We ran PBEsol on Rh3 cluster adsorbed on the clean (001) surface of monoclinic WO3 (lowest-energy geometry found, no chemical reaction with the support) (remark: the same calculation in r2SCAN+rVV10 missed its lab check; an atom lies within the surface; the flat form isn't level) and found that its reaction energy for cluster(N) → cluster(N−1) + isolated adatom, all adsorbed is 0.94 eV.
When a 6-atom Au cluster on TiN(111), with a full layer of F in the places of the next N (lowest form found, unreacted with the surface) is calculated with RPBE (remark: the same calculation in r2SCAN+rVV10 missed its lab check; the intact adatom is only metastable; a larger cell may hold a lower, longer shape; the program warned about an electronic state; an idealized termination), the reaction energy for cluster(N) → cluster(N−1) + isolated adatom, all adsorbed is 2.69 eV.